DFT results

formula  space group  theory  remark  E_f [eV per atom]
LaRhGe  P6₃/mmc, No. 194  optB88-vdW  doubtful: it includes the strain energy of another functional's geometry  -0.8
Ga₂S₂Te  R3̄m, No. 166  r²SCAN+D3(BJ)  -  -0.5
HfNiGe₂  Pmn2₁, No. 31  PBEsol  -  -0.4
Fe₂Co₃  R3̄m, No. 166  PBEsol  not the ground state  0.1
Ta7Rh6  R-3m  r2SCAN  -  -0.5
Cu₃In  I4/mmm, No. 139  r2SCAN  -  0.0
Ba₂SrV₂O₈  R3̄m, No. 166  r2SCAN  -  -3.2
YScIr₆B  F4̄3m, No. 216  r²SCAN+rVV10  doubtful: it includes the strain energy of another functional's geometry  -0.8